Calculated properties

KMnNaSe3 [P-1, #2] by r2SCAN+rVV10 => net magnetic moment 0.50 μB/atom
HfSnZn2 [P4/mmm, #123] by DFT (r2SCAN) => interband ε2 (0.5 eV) 17, interband ε2 (0.75 eV) 16, interband ε2 (1 eV) 15, interband ε2 (1.25 eV) 13, interband ε2 (1.5 eV) 16, interband ε2 (2 eV) 23
Br14FeZr6 [Cmce, #64] by r2SCAN+rVV10 => bulk over shear modulus 1.54, longitudinal sound speed 3.10 km/s, transverse sound speed 1.83 km/s, mean sound speed 2.03 km/s, Debye temperature 196 K, minimum lattice thermal conductivity 0.40 W/(m K)
O6PtRu2 [P-3m1, #164] by hybrid DFT (HSE06) => calculated least direct gap 1.41 eV